Computed values

[rev-vdW-DF2] adsorbed CCHCC(O)CH2CH2CC on Ir(100) (remark: this method missed its lab check): formation energy E_f with respect to gaseous CH4, H2O and H2 = 7.41 eV